Relaxed structures from a DFT study of N on O's site near the interface of amorphous HfO2 on amorphous InGaZn4O7

They can include metastable forms and reference structures, such as a clean host or a free molecule. Learned potentials proposed many of the starting structures, and made any amorphous part.

A periodic cell (Ga11Hf40In11NO156Zn44, charge -1), relaxed in r2SCAN:
263
Lattice="11 0 0 0 11 0 0 0 26.5684" pbc="T T T"
O 4.389 8.626 0.161
O 10.941 7.125 0.558
O 2.946 6.49 0.682
In 1.437 2.52 0.848
O 6.783 8.976 0.902
O 9.718 9.505 0.855
Zn 0.173 10.774 1.046
Zn 7.338 7.11 1.101
O 6.173 5.551 1.325
Zn 5.904 1.793 1.404
O 1.288 4.486 1.489
Zn 2.847 8.373 1.451
O 5.158 10.982 1.526
O 1.844 9.955 1.589
In 7.995 10.523 1.567
O 10.849 1.569 2.034
Zn 4.424 6.027 1.967
Zn 3.323 0.069 2.166
Zn 10.162 7.942 2.166
O 7.796 1.442 2.325
O 2.615 1.869 2.478
Zn 5.539 9.15 2.475
O 5.409 3.229 2.585
O 8.899 4.127 2.683
Zn 6.923 4.368 2.696
Ga 9.296 2.362 2.78
O 8.425 7.261 2.78
O 4.252 7.811 2.885
Zn 1.478 5.184 3.226
O 3.459 5.427 3.621
O 7.05 9.959 3.569
Zn 0.986 1.845 3.717
In 3.736 3.216 3.73
O 0.117 6.511 3.661
O 10.256 9.181 3.906
O 3.993 10.6 4.024
In 9.048 5.716 4.119
Zn 5.799 0.245 4.367
Zn 8.204 8.683 4.428
O 9.959 1.886 4.523
O 1.723 3.529 4.453
O 7.092 4.891 4.626
Ga 3.64 7.064 4.593
O 2.197 8.356 4.587
Zn 10.138 10.946 4.716
Ga 0.405 7.966 4.763
O 5.032 2.069 5.033
O 1.267 0.302 5.095
Ga 2.74 10.04 5.17
Zn 6.365 3.372 5.471
O 8.276 7.209 5.667
O 5.051 7.386 5.728
Zn 1.046 4.698 5.921
O 10.046 4.969 5.865
Zn 9.563 3.077 6.107
Zn 6.533 6.151 6.101
O 8.902 10.411 6.112
O 2.37 6.097 6.285
O 6.018 10.853 6.376
Ga 1.183 1.362 6.64
O 0.089 7.951 6.57
O 7.77 2.434 6.735
Zn 5.369 8.997 6.748
Zn 4.678 1.303 6.762
Ga 7.692 0.515 6.94
O 0.46 3.005 6.931
O 5.353 4.512 6.877
O 3.306 9.508 6.885
In 9.468 6.59 7.324
O 2.855 1.145 7.397
Zn 10.203 9.58 7.371
Zn 3.715 5.313 7.476
Zn 1.992 7.67 7.549
O 0.105 0.314 7.711
O 7.629 5.543 7.968
O 6.352 8.357 8.349
In 6.588 3.663 8.414
O 5.24 2.024 8.493
Ga 2.671 10.472 8.464
Zn 0.651 3.897 8.722
O 10.688 5.578 8.724
O 9.407 8.403 8.75
O 7.706 0.283 8.753
O 3.504 6.912 8.843
O 1.462 9.102 8.827
O 2.614 4.158 8.881
Zn 3.328 2.37 9.201
Ga 0.244 0.941 9.447
Zn 4.642 8.37 9.466
Zn 5.751 0.565 9.637
In 6.741 6.474 9.61
O 4.204 10.265 9.589
O 2.05 0.79 9.829
O 10.678 2.613 9.813
In 7.711 9.357 9.804
O 5.357 4.901 10.021
In 10.957 8.959 10.316
Zn 8.28 1.363 10.437
O 7.378 3.128 10.398
In 3.302 5.522 10.445
O 10.107 10.897 10.391
Ga 10.287 5.928 10.46
O 8.437 6.129 10.873
O 6.064 8.012 10.863
O 4.093 2.104 11.026
O 6.912 0 11.101
O 0.552 7.118 11.054
Zn 5.586 3.365 11.363
O 8.951 8.874 11.494
In 3.333 10.993 11.528
Zn 8.419 4.277 11.636
O 10.421 4.561 11.713
Zn 10.763 2.636 11.778
O 1.586 9.797 11.898
O 2.296 4.597 12.062
O 3.724 6.91 12.068
Zn 2.075 7.962 12.163
O 9.081 1.607 12.309
Zn 9.411 10.634 12.257
Zn 2.75 2.669 12.386
Zn 8.313 7.399 12.552
Ga 5.172 7.96 12.599
O 4.725 9.755 12.573
O 1.025 1.819 12.946
Zn 6.388 10.795 12.957
Zn 0.557 5.454 13.068
O 5.139 4.021 13.156
O 3.717 0.949 13.445
O 6.566 7.023 13.408
O 8.17 4.102 13.549
Zn 3.473 5.115 13.613
Zn 1.048 10.863 13.683
O 6.542 1.63 13.79
O 1.409 7.108 13.753
Ga 8.279 2.276 13.9
O 9.565 6.654 13.865
O 10.22 9.96 13.869
Zn 6.475 5.09 13.974
Zn 10.76 8.109 14.337
O 7.197 9.586 14.264
O 2.943 3.206 14.379
O 10.924 4.256 14.605
Zn 4.079 10.268 14.595
Hf 4.802 2.248 14.683
O 4.542 8.204 14.682
O 2.191 9.703 14.842
Hf 1.13 2.685 14.976
O 9.35 1.527 15.197
Hf 9.27 5.238 15.327
O 3.115 5.75 15.428
Hf 2.593 7.706 15.41
Hf 8.771 10.312 15.384
Hf 6.528 7.85 15.531
O 1.014 0.842 15.568
O 7.262 5.889 15.603
O 4.755 0.692 16.009
O 5.092 3.772 16.036
O 0.667 7.885 16.135
O 8.479 8.342 16.117
O 8.186 3.729 16.208
O 7.528 0.466 16.501
O 10.293 9.967 16.608
O 1.812 3.322 16.793
Hf 1.348 10.275 16.862
O 5.383 6.592 17.005
O 5.887 9.116 16.999
Hf 3.369 4.648 17.14
O 9.8 6.004 17.086
O 2.946 8.802 17.141
Hf 8.709 2.046 17.257
Hf 6.601 4.728 17.375
Hf 10.144 7.997 17.482
Hf 5.852 0.086 17.662
O 1.95 0.714 18.071
O 10.223 3.508 18.093
Hf 4.477 7.94 18.188
O 10.179 1.015 18.269
O 7.244 2.924 18.343
O 2.962 6.267 18.297
Hf 0.896 2.315 18.511
O 4.88 4.293 18.496
O 0.459 9.3 18.577
O 7.686 5.848 18.722
O 8.803 8.68 18.93
O 7.505 0.381 18.956
O 4.757 9.894 18.97
O 5.079 1.515 19.189
O 2.307 3.841 19.185
Hf 9.564 5.133 19.188
O 0.197 6.746 19.234
Hf 9.398 10.624 19.609
O 5.628 7.423 19.83
Hf 4.165 3.248 20.092
Hf 1.815 5.701 20.089
Hf 7.195 2.026 20.313
Hf 7.654 7.71 20.285
O 8.617 3.69 20.423
Hf 1.071 8.861 20.391
O 0.631 2.06 20.514
O 2.435 10.321 20.544
Hf 4.359 0.005 20.552
O 2.749 7.557 20.629
O 8.962 1.182 20.828
O 10.927 4.693 20.77
O 8.959 6.43 20.948
O 5.87 3.429 21.12
N 10.876 10.367 21.051
O 3.309 1.688 21.161
O 3.556 5.004 21.176
O 8.272 9.548 21.274
O 6.159 0.54 21.429
Hf 10.004 2.774 21.578
Hf 4.668 7.387 21.665
Hf 1.524 0.699 21.808
O 4.705 9.452 21.879
O 10.949 7.963 22.095
O 6.693 7.975 22.166
O 1.404 5.949 22.323
Hf 10.201 5.915 22.482
O 7.836 2.532 22.693
O 5.703 5.878 22.655
Hf 6.572 10.043 22.708
Hf 9.859 9.845 22.791
O 10.827 1.218 22.948
O 1.751 3.311 23.003
Hf 6.537 4.072 22.982
O 1.74 9.694 23.008
Hf 2.982 4.723 23.146
O 10.295 3.957 23.232
O 8.244 5.474 23.439
O 3.563 7.275 23.376
Hf 1.53 7.715 23.472
O 4.624 3.483 23.647
O 8.264 10.87 23.57
O 2.325 1.014 23.776
O 8.825 8.216 23.767
Hf 7.089 7.07 24.089
O 5.707 0.591 24.237
Hf 0.545 2.482 24.482
O 10.958 6.699 24.509
O 6.029 8.884 24.511
Hf 7.759 1.507 24.642
O 10.795 9.645 24.684
Hf 4.036 1.89 24.847
Zn 9.131 4.133 24.917
O 2.468 5.676 24.89
O 7.175 3.579 24.991
Hf 1.834 10.428 24.975
O 9.537 2.093 25.124
O 5.583 6.114 25.273
O 2.138 8.411 25.312
Hf 3.903 7.175 25.486
O 2.389 2.901 25.613
Hf 9.844 8.093 25.62
O 3.647 0.021 25.762
O 10.978 4.101 25.776
O 8.181 6.999 25.912
O 0.81 0.862 26.058
Hf 5.547 10.193 26.052
O 7.258 0.413 26.329
Zn 5.891 4.398 26.267
O 5.084 2.606 26.381
Hf 1.082 5.651 26.409

A periodic cell (Ga11Hf40In11NO156Zn44, net moment 1 μB), relaxed in r2SCAN:
263
Lattice="11 0 0 0 11 0 0 0 26.5684" pbc="T T T"
O 4.376 8.645 0.133
O 10.948 7.12 0.528
O 2.963 6.481 0.662
In 1.462 2.517 0.884
O 6.773 8.982 0.901
O 9.715 9.504 0.852
Zn 7.347 7.124 1.107
Zn 0.139 10.798 1.073
O 6.182 5.569 1.329
Zn 5.905 1.812 1.442
Zn 2.86 8.375 1.449
O 1.87 9.985 1.429
O 1.274 4.488 1.493
O 5.177 10.994 1.534
In 7.988 10.521 1.583
Zn 4.428 6.026 1.971
Zn 3.328 0.068 2.148
O 10.854 1.575 2.053
Zn 10.167 7.926 2.158
O 7.799 1.447 2.331
O 2.626 1.862 2.501
Zn 5.54 9.149 2.494
O 5.405 3.258 2.599
O 8.904 4.135 2.683
Zn 6.93 4.383 2.703
Ga 9.295 2.37 2.796
O 8.43 7.268 2.779
O 4.238 7.816 2.872
Zn 1.473 5.191 3.235
O 3.453 5.434 3.615
O 0.114 6.528 3.643
O 7.049 9.959 3.573
Zn 0.986 1.854 3.74
In 3.738 3.227 3.751
O 10.264 9.195 3.892
O 3.989 10.589 4.004
In 9.05 5.724 4.123
Zn 5.791 0.245 4.369
Zn 8.214 8.699 4.446
O 9.96 1.891 4.533
O 1.722 3.541 4.453
O 7.1 4.891 4.631
Ga 3.628 7.064 4.599
O 2.193 8.366 4.568
Zn 10.141 10.951 4.721
Ga 0.403 7.976 4.758
O 5.033 2.065 5.034
O 1.272 0.305 5.098
Ga 2.744 10.043 5.169
Zn 6.371 3.369 5.47
O 8.281 7.212 5.667
O 5.057 7.391 5.709
Zn 1.051 4.704 5.93
O 10.055 4.975 5.863
Zn 9.565 3.084 6.117
Zn 6.534 6.152 6.099
O 8.898 10.399 6.103
O 2.382 6.107 6.27
O 6.018 10.851 6.372
Ga 1.184 1.362 6.647
O 0.093 7.952 6.564
O 7.772 2.431 6.734
Zn 5.375 8.994 6.742
Zn 4.681 1.303 6.765
Ga 7.694 0.511 6.935
O 0.465 3.008 6.93
O 5.353 4.51 6.871
O 3.309 9.505 6.88
In 9.471 6.589 7.324
O 2.857 1.141 7.398
Zn 10.205 9.577 7.368
Zn 3.717 5.311 7.473
Zn 1.995 7.672 7.544
O 0.099 0.314 7.708
O 7.631 5.539 7.962
O 6.356 8.351 8.344
In 6.591 3.659 8.408
O 5.242 2.022 8.495
Ga 2.675 10.468 8.462
O 7.71 0.278 8.747
Zn 0.651 3.893 8.723
O 10.692 5.577 8.724
O 9.411 8.398 8.747
O 3.504 6.909 8.839
O 1.465 9.1 8.824
O 2.615 4.154 8.875
Zn 3.328 2.367 9.2
Ga 0.245 0.935 9.446
Zn 4.644 8.366 9.452
Zn 5.754 0.559 9.63
In 6.742 6.468 9.602
O 4.207 10.26 9.587
O 2.05 0.784 9.829
O 10.678 2.607 9.811
In 7.715 9.352 9.797
O 5.356 4.896 10.018
In 10.96 8.95 10.309
Zn 8.283 1.358 10.425
O 7.379 3.123 10.395
In 3.301 5.515 10.437
O 10.111 10.886 10.389
Ga 10.288 5.923 10.46
O 8.437 6.124 10.869
O 6.059 8.001 10.857
O 4.091 2.097 11.027
O 0.553 7.113 11.058
O 6.914 10.99 11.095
Zn 5.586 3.358 11.352
O 8.948 8.869 11.494
In 3.335 10.985 11.521
Zn 8.42 4.272 11.629
O 10.42 4.556 11.714
Zn 10.77 2.632 11.772
O 1.59 9.789 11.905
O 2.294 4.587 12.056
O 3.722 6.887 12.084
Zn 2.075 7.951 12.165
O 9.086 1.599 12.295
Zn 9.416 10.627 12.252
Zn 2.75 2.663 12.382
Zn 8.305 7.389 12.539
Ga 5.173 7.947 12.583
O 4.719 9.74 12.576
Zn 6.39 10.775 12.944
O 1.026 1.817 12.951
Zn 0.574 5.437 13.059
O 5.145 4.006 13.153
O 3.713 0.939 13.445
O 6.561 7.021 13.41
O 8.174 4.096 13.549
Zn 3.487 5.118 13.589
Zn 1.05 10.856 13.67
O 6.543 1.609 13.783
O 1.403 7.098 13.759
Ga 8.273 2.266 13.868
O 9.555 6.655 13.86
O 10.213 9.959 13.876
Zn 6.474 5.084 13.971
Zn 10.756 8.107 14.314
O 7.173 9.586 14.285
O 2.951 3.204 14.383
O 10.931 4.249 14.611
Zn 4.084 10.255 14.585
Hf 4.805 2.233 14.667
O 4.533 8.194 14.697
O 2.195 9.7 14.847
Hf 1.139 2.679 14.976
O 9.315 1.515 15.186
Hf 9.271 5.237 15.306
O 3.126 5.738 15.415
Hf 2.597 7.693 15.405
Hf 8.756 10.31 15.385
Hf 6.519 7.838 15.532
O 0.984 0.834 15.563
O 7.256 5.882 15.602
O 4.761 0.68 16.004
O 5.107 3.753 16.033
O 0.656 7.917 16.127
O 8.473 8.332 16.119
O 8.187 3.743 16.217
O 7.548 0.441 16.569
O 10.263 9.976 16.633
O 1.833 3.283 16.805
Hf 1.325 10.249 16.826
O 5.388 6.57 17.02
O 5.873 9.099 17.01
Hf 3.386 4.607 17.097
O 9.805 5.994 17.076
Hf 8.731 2.068 17.228
O 2.928 8.762 17.155
Hf 6.605 4.714 17.379
Hf 10.13 7.984 17.464
Hf 5.833 0.065 17.658
O 1.933 0.672 18.057
O 10.255 3.489 18.058
Hf 4.468 7.918 18.197
O 10.135 1.005 18.312
O 7.248 2.864 18.341
O 2.952 6.206 18.274
Hf 0.903 2.268 18.525
O 4.88 4.269 18.494
O 0.439 9.295 18.578
O 7.704 5.803 18.737
O 8.787 8.643 18.932
O 7.444 0.293 19.043
O 4.724 9.881 18.968
O 5.064 1.507 19.201
O 2.3 3.777 19.223
Hf 9.593 5.106 19.166
O 0.212 6.723 19.22
Hf 9.295 10.591 19.568
O 5.65 7.408 19.829
Hf 1.826 5.67 20.041
Hf 4.173 3.238 20.092
Hf 7.207 2.009 20.342
Hf 7.666 7.677 20.307
Hf 1.15 8.848 20.33
O 8.662 3.627 20.387
O 0.636 1.931 20.534
O 2.786 7.575 20.525
Hf 4.378 0.002 20.554
O 2.434 10.35 20.566
O 10.965 4.636 20.739
O 8.98 1.114 20.874
O 8.999 6.402 20.946
O 5.888 3.44 21.106
N 10.867 10.357 21.085
O 3.347 1.682 21.231
O 3.551 5.019 21.172
O 8.269 9.533 21.287
O 6.15 0.551 21.464
Hf 10.029 2.741 21.571
Hf 4.678 7.374 21.655
Hf 1.614 0.7 21.919
O 4.717 9.441 21.865
O 10.995 8.122 22.012
O 6.695 7.958 22.171
O 1.385 6.013 22.279
Hf 10.235 5.888 22.467
O 7.829 2.554 22.676
O 5.686 5.881 22.658
Hf 6.564 10.026 22.711
Hf 9.811 9.963 22.875
O 10.83 1.175 22.979
O 1.71 3.314 22.985
Hf 6.521 4.086 22.978
Hf 2.948 4.73 23.131
O 1.815 9.779 23.07
O 10.271 3.965 23.197
O 3.541 7.31 23.35
O 8.244 5.509 23.439
Hf 1.522 7.784 23.462
O 4.594 3.51 23.645
O 8.213 10.939 23.572
O 8.79 8.325 23.796
O 2.316 1.07 23.87
Hf 7.092 7.089 24.11
O 5.683 0.635 24.272
O 10.922 6.756 24.418
Hf 0.53 2.495 24.517
O 6.021 8.911 24.504
Hf 7.718 1.554 24.675
O 10.808 9.677 24.688
Hf 4.044 1.933 24.887
Zn 9.115 4.178 24.899
O 2.442 5.702 24.857
O 7.155 3.612 24.981
O 9.518 2.127 25.112
Hf 1.855 10.452 25.074
O 5.583 6.144 25.273
O 2.112 8.411 25.318
Hf 3.891 7.19 25.47
O 2.373 2.965 25.642
Hf 9.845 8.114 25.619
O 10.953 4.15 25.734
O 3.656 0.073 25.817
O 8.194 7.005 25.911
O 0.784 0.906 26.079
Hf 5.551 10.214 26.065
O 7.275 0.418 26.333
Zn 5.893 4.434 26.283
O 5.099 2.643 26.41
Hf 1.098 5.641 26.419

A periodic cell (Ga11Hf40In11NO156Zn44, charge +1), relaxed in r2SCAN:
263
Lattice="11 0 0 0 11 0 0 0 26.5684" pbc="T T T"
O 4.431 8.575 0.163
O 3.02 6.429 0.642
O -0.001 7.12 0.566
In 1.453 2.553 0.891
O 9.735 9.487 0.907
O 6.773 8.966 0.982
Zn 7.369 7.112 1.111
Zn 0.135 10.807 1.081
O 1.916 9.972 1.237
O 6.195 5.556 1.291
Zn 2.887 8.337 1.433
Zn 5.905 1.823 1.498
O 1.291 4.511 1.493
In 8.009 10.508 1.606
O 5.206 10.994 1.558
Zn 4.446 5.985 1.995
Zn 3.324 0.055 2.109
O 10.847 1.574 2.06
Zn 10.17 7.908 2.189
O 7.798 1.452 2.286
O 2.623 1.846 2.486
O 5.384 3.289 2.609
Zn 5.552 9.117 2.585
O 8.897 4.134 2.687
Zn 6.927 4.397 2.703
Ga 9.285 2.37 2.799
O 8.426 7.257 2.789
O 4.226 7.789 2.88
Zn 1.462 5.195 3.24
O 3.444 5.418 3.625
O 7.053 9.975 3.606
Zn 0.975 1.845 3.737
O 0.104 6.524 3.66
In 3.716 3.218 3.759
O 10.262 9.194 3.916
O 3.973 10.566 3.971
In 9.037 5.723 4.136
Zn 5.765 0.247 4.378
O 1.702 3.531 4.448
O 9.935 1.885 4.536
Zn 8.221 8.723 4.496
O 7.085 4.892 4.631
Ga 3.601 7.043 4.619
O 2.18 8.365 4.557
Zn 10.135 10.953 4.737
Ga 0.396 7.97 4.777
O 5.014 2.058 5.032
O 1.269 0.308 5.091
Ga 2.735 10.038 5.161
Zn 6.351 3.37 5.467
O 8.27 7.21 5.678
O 5.045 7.393 5.705
Zn 1.037 4.701 5.927
O 10.042 4.972 5.871
Zn 9.547 3.082 6.12
Zn 6.518 6.153 6.099
O 8.878 10.384 6.105
O 2.376 6.108 6.255
O 5.994 10.852 6.376
Ga 1.175 1.366 6.641
O 0.087 7.944 6.581
O 7.752 2.428 6.729
Zn 5.358 8.993 6.737
Zn 4.665 1.309 6.773
Ga 7.676 0.509 6.928
O 0.451 3.009 6.93
O 5.331 4.506 6.868
O 3.291 9.508 6.874
In 9.457 6.584 7.332
O 2.842 1.145 7.401
Zn 10.194 9.573 7.374
Zn 3.699 5.308 7.478
Zn 1.978 7.671 7.553
O 0.085 0.314 7.696
O 7.612 5.533 7.958
O 6.34 8.351 8.338
In 6.568 3.66 8.406
O 5.218 2.028 8.502
Ga 2.656 10.472 8.458
O 7.692 0.281 8.741
Zn 0.631 3.894 8.724
O 10.679 5.58 8.732
O 9.394 8.394 8.749
O 3.48 6.909 8.838
O 1.451 9.104 8.831
O 2.594 4.16 8.88
Zn 3.305 2.371 9.207
Ga 0.223 0.936 9.434
Zn 4.622 8.371 9.433
Zn 5.731 0.553 9.618
In 6.721 6.467 9.591
O 4.184 10.263 9.586
O 2.026 0.787 9.829
O 10.661 2.606 9.813
In 7.701 9.355 9.786
O 5.33 4.905 10.021
In 10.941 8.949 10.309
Zn 8.254 1.373 10.402
O 7.351 3.134 10.396
In 3.276 5.518 10.443
O 10.089 10.88 10.367
Ga 10.27 5.927 10.464
O 6.042 8.005 10.842
O 8.415 6.13 10.866
O 4.06 2.107 11.038
O 0.534 7.116 11.068
O 6.891 10.996 11.084
Zn 5.558 3.369 11.357
O 8.919 8.873 11.495
In 3.296 10.997 11.519
Zn 8.404 4.276 11.617
O 10.401 4.556 11.715
Zn 10.771 2.634 11.773
O 1.558 9.8 11.928
O 2.273 4.599 12.076
O 3.696 6.889 12.091
Zn 2.06 7.963 12.164
Zn 9.386 10.646 12.214
O 9.068 1.621 12.265
Zn 2.739 2.678 12.401
Zn 8.267 7.386 12.527
Ga 5.152 7.955 12.537
O 4.659 9.73 12.568
Zn 6.315 10.804 12.911
O 1.014 1.834 12.983
Zn 0.562 5.442 13.049
O 5.122 4.025 13.163
O 6.513 7.039 13.415
O 3.714 0.945 13.457
O 8.163 4.123 13.55
Zn 3.466 5.138 13.615
Zn 1.022 10.88 13.69
O 6.521 1.636 13.757
Ga 8.249 2.291 13.829
O 9.533 6.657 13.838
O 1.369 7.116 13.762
O 10.175 9.998 13.851
Zn 6.458 5.092 13.977
Zn 10.711 8.139 14.238
O 7.051 9.631 14.277
O 2.953 3.217 14.402
O 10.937 4.267 14.629
Zn 4.057 10.269 14.597
Hf 4.801 2.24 14.679
O 4.464 8.211 14.738
O 2.165 9.752 14.901
Hf 1.141 2.7 15.005
O 9.287 1.535 15.143
Hf 9.268 5.249 15.293
Hf 8.668 10.378 15.294
Hf 2.529 7.721 15.412
O 3.083 5.764 15.457
Hf 6.43 7.836 15.514
O 0.933 0.865 15.614
O 7.241 5.895 15.607
O 4.755 0.689 16.024
O 8.406 8.359 15.969
O 5.119 3.763 16.05
O 0.562 8.031 16.085
O 8.212 3.76 16.234
O 7.49 0.508 16.51
O 10.114 10.068 16.619
O 1.879 3.285 16.835
Hf 1.219 10.249 16.844
O 5.357 6.548 17.033
O 5.835 9.088 17.033
Hf 3.425 4.619 17.111
O 9.805 6.026 17.07
Hf 8.755 2.057 17.2
O 2.817 8.691 17.216
Hf 9.93 8.045 17.307
Hf 6.64 4.719 17.387
Hf 5.838 0.044 17.643
O 1.934 0.612 18.087
O 10.308 3.522 18.072
Hf 4.422 7.892 18.213
O 10.21 1.054 18.265
O 7.298 2.854 18.346
O 2.998 6.16 18.378
Hf 0.944 2.252 18.537
O 4.938 4.252 18.52
O 0.173 9.252 18.587
O 7.732 5.793 18.767
O 8.592 8.624 18.755
O 7.548 0.253 18.97
O 4.581 9.884 18.956
O 5.141 1.461 19.204
Hf 9.623 5.076 19.196
O 2.388 3.719 19.258
O 0.304 6.667 19.376
Hf 9.447 10.528 19.457
O 5.67 7.467 19.83
Hf 4.275 3.197 20.082
Hf 1.915 5.53 20.137
Hf 7.305 1.937 20.292
Hf 7.744 7.672 20.284
Hf 0.929 8.451 20.287
O 8.687 3.59 20.388
O 1.804 10.332 20.542
O 0.688 2.035 20.558
O 2.771 7.561 20.605
Hf 4.414 10.978 20.557
O 9.078 1.031 20.822
O 10.975 4.609 20.787
N 0.304 10.392 20.92
O 9.034 6.369 20.979
O 5.96 3.337 21.138
O 8.907 9.314 21.118
O 3.374 1.582 21.184
O 3.642 4.937 21.234
O 6.203 0.422 21.359
Hf 10.048 2.712 21.581
Hf 4.757 7.41 21.657
O 4.576 9.487 21.929
Hf 1.603 0.822 22.008
O 0.05 7.94 22.111
O 6.773 8.202 22.124
O 1.47 5.887 22.325
Hf 10.276 5.861 22.517
O 5.954 5.95 22.521
O 7.899 2.494 22.671
Hf 10.01 9.85 22.817
O 1.778 3.132 22.933
Hf 6.397 10.137 22.906
O 10.822 1.142 23
Hf 6.601 4.063 22.98
O 10.357 3.902 23.24
Hf 2.96 4.609 23.164
O 1.726 9.739 23.151
O 3.668 7.247 23.36
O 8.26 10.804 23.446
O 8.347 5.456 23.51
Hf 1.654 7.706 23.478
O 4.675 3.49 23.655
O 8.952 8.229 23.752
O 2.346 0.998 23.956
Hf 7.202 7.114 24.041
O 5.721 0.593 24.231
O 0.046 6.706 24.502
Hf 7.842 1.458 24.633
Hf 0.56 2.451 24.555
O 6.013 8.846 24.559
O 2.524 5.664 24.845
O 10.8 9.705 24.801
Hf 4.064 1.922 24.94
Zn 9.175 4.127 24.932
O 7.226 3.506 24.965
O 9.584 2.06 25.16
O 5.686 6.059 25.165
Hf 1.877 10.389 25.173
O 2.208 8.344 25.324
Hf 4.01 7.119 25.472
O 2.429 2.98 25.627
Hf 9.911 8.097 25.651
O 3.731 0.054 25.837
O 0.013 4.103 25.771
O 8.198 7.076 25.901
O 0.835 0.927 26.123
Hf 5.58 10.159 26.165
O 7.349 0.309 26.267
Zn 5.978 4.394 26.253
O 5.154 2.611 26.427
Hf 1.148 5.66 26.399
